DFT results

Compound; System; Theory; Remark; Result
parallel bilayer of CdI2-type ZnI2 with its upper layer shifted 1/6 of the cell's long diagonal from AbC CaB stacking; bottom-up stacking notation with anions in capitals, the AbC AbC registry lies at 1/3; r2SCAN+rVV10; not checked against measurements; "total energy referenced to the AbC AbC stacking order 40.19 meV per unit cell; d_int (distance between the layers' facing atomic planes) 3.921 Å"
a bilayer of ZrSSe (Se-Zr-S from the bottom) on PtSe2 with its upper layer shifted 1/6 of the cell's long diagonal from AbC CaB stacking; sites lettered from the bottom, anions in capitals, strained to a common lattice, AbC AbC is at 1/3; r2SCAN+rVV10; not checked against measurements; "total energy referenced to the AbC AbC stacking order 61.98 meV per unit cell; d_int (distance between the layers' facing atomic planes) 3.464 Å; electrostatic potential step Δφ across the slab (vacuum above minus below) -35.2 mV"
a bilayer of ZrSSe (Se-Zr-S from the bottom) on ZrSe2 midway between AbC AbC and AbC BcA stacking; sites lettered from the bottom, anions in capitals, strained to a common lattice; rev-vdW-DF2; "not checked against measurements; sensitive to the choice of valence shells"; "total energy referenced to the AbC AbC stacking order 35.13 meV per unit cell; d_int (distance between the layers' facing atomic planes) 3.154 Å"
parallel heterobilayer of MgCl₂ on PtS₂ in the stacking midway between AbC AbC and AbC BcA; stacking written from the bottom layer up, anion sites capitalized, lattice mismatch fully accommodated by strain; r2SCAN+rVV10; not checked against measurements; "total energy referenced to the AbC AbC stacking order 11.45 meV per unit cell; d_int (distance between the layers' facing atomic planes) 3.229 Å; electrostatic potential step Δφ across the slab (vacuum above minus below) 138.5 mV"
parallel bilayer of CdI2-type ZnCl2 midway between AbC AbC and AbC BcA stacking; atomic planes listed from the bottom, A/B/C for anions and a/b/c for cations; optB86b-vdW; not checked against measurements; "total energy referenced to the AbC AbC stacking order 10.51 meV per unit cell; d_int (distance between the layers' facing atomic planes) 3.159 Å"
parallel bilayer CaBr₂ (CdI₂ prototype) in the laterally shifted AbC BcA stacking; atomic planes listed from the bottom, A/B/C for anions and a/b/c for cations; LDA; not checked against measurements; "total energy referenced to the AbC AbC stacking order -1.26 meV per unit cell; d_int (distance between the layers' facing atomic planes) 2.985 Å; ω_shear (rigid layers) 16.3 1/cm; rigid-layer breathing mode frequency 31.7 1/cm"
a bilayer of ZrSSe (Se-Zr-S from the bottom) on ZrS2 in AbC CaB stacking; sites lettered from the bottom, anions in capitals, strained to a common lattice; optB86b-vdW; "not checked against measurements; sensitive to the choice of valence shells"; "total energy referenced to the AbC AbC stacking order 82.36 meV per unit cell; d_int (distance between the layers' facing atomic planes) 3.527 Å"
bilayer of ZrSSe (S-Zr-Se from the bottom) in AbC BcA stacking; atomic planes listed from the bottom, A/B/C for anions and a/b/c for cations; rev-vdW-DF2; "not checked against measurements; sensitive to the choice of valence shells"; "total energy referenced to the AbC AbC stacking order 31.83 meV per unit cell; d_int (distance between the layers' facing atomic planes) 3.110 Å"